Simulation summary

Task: estimate the r²SCAN on HSE06 geometries result for a Nb-on-Ga substitution (NbGa) in wurtzite GaN (charge 0, spin 1, about C3v symmetry, nucleus: Ga with 4 N at 1.93 to 1.96 Å, 3.32 Å from the atom with the most spin, mean of 3 alike).
Answer: CQ(⁶⁹Ga) -4.80 MHz and Voronoi atomic spin population ρ 0.013 electrons

Q: What does DD-PBE0 on HSE06 geometries give for a S-on-O substitution (SO) in beta-Ga2O3 (C2/m, monoclinic) (charge +3, spin 1/2, on the O site with 3 Ga at a mean 1.91 Å, about C1 symmetry, nucleus: Ga with 3 O at 1.78 to 1.81 Å and 1 S at 2.36 Å, 2.36 Å from the atom with the most spin) (remark: this charge is never the stable one)?
A: The CQ(⁶⁹Ga) is 63.6 MHz and the Voronoi atomic spin population ρ is -0.001 electrons.